{"formula": "Fm-3m Al(100) on Fd-3m La2Sn2O7(100)", "xc": "r²SCAN+rVV10 with HSE06 band edges", "remark": "this method failed a lab check: a barrier's change between two metals on one substrate", "ΦBn [eV]": 0.769, "ΦBp [eV]": 3.67}
{"formula": "Ir(001) on Hf-ended SrHfO3(101) (orthorhombic perovskite structure)", "xc": "r²SCAN+rVV10 with HSE06 band edges", "ΦBn [eV]": 3.13}
{"formula": "Ru(0001) on MgCO3(10−14) (calcite structure)", "xc": "r²SCAN+rVV10 with HSE06 band edges", "ΦBn [eV]": 2.82}
{"formula": "W on GaP(100)", "xc": "r²SCAN with HSE06 band edges", "remark": "this method failed a lab check: a barrier's change between two contacts on one III–V crystal; this method failed a lab check: a barrier's change between two nitrides or other such compounds on Si or Ge", "ΦBn [eV]": 1.04, "ΦBp [eV]": 1.19}
{"formula": "Al(100) contact to Bi2O2Se(112), coincidence cell 4", "xc": "r²SCAN+rVV10 with HSE06 band edges", "remark": "this method failed a lab check: a barrier's change between two metals on one substrate", "ΦBn [eV]": -0.632, "ΦBp [eV]": 1.58}
{"formula": "Au(111) contact to TlInSe2(100), coincidence cell 3", "xc": "r²SCAN+rVV10 with HSE06 band edges", "remark": "this method failed a lab check: a barrier's change between two metals on one substrate", "ΦBn [eV]": 0.250, "ΦBp [eV]": 0.699}
{"formula": "HoMg(110) contact to AlSb(110)", "xc": "r²SCAN+rVV10 with HSE06 band edges", "remark": "this method failed a lab check: a barrier's change between two metals on one substrate; 4f levels left out", "ΦBn [eV]": 0.816, "ΦBp [eV]": 0.739}
{"formula": "Pt3Si(110) contact to SnSe(100) (Pnma)", "xc": "r²SCAN+rVV10 with HSE06 band edges", "remark": "this method failed a lab check: a barrier's change between two metals on one substrate", "ΦBn [eV]": 0.516, "ΦBp [eV]": 0.467}
{"formula": "Bi(0001)–CaWO4(112) interface", "xc": "r²SCAN+rVV10 with HSE06 band edges", "ΦBn [eV]": 1.16}
{"formula": "Al(111) contact to Mg4Ta2O9(0001)", "xc": "r²SCAN+rVV10 with HSE06 band edges", "remark": "this method failed a lab check: a barrier's change between two metals on one substrate", "ΦBn [eV]": 2.87, "ΦBp [eV]": 3.01}
{"formula": "HfTe3(10-1) contact to SiC(110) (F-43m), coincidence cell 2", "xc": "r²SCAN+rVV10 with HSE06 band edges", "remark": "this method failed a lab check: a barrier's change between two metals on one substrate", "ΦBn [eV]": 0.534, "ΦBp [eV]": 1.69}
{"formula": "Rh on InAlP2(001)", "xc": "r²SCAN with HSE06 band edges", "remark": "this method failed a lab check: a barrier's change between two contacts on one III–V crystal; this method failed a lab check: a barrier's change between two nitrides or other such compounds on Si or Ge", "ΦBn [eV]": 1.10, "ΦBp [eV]": 1.13}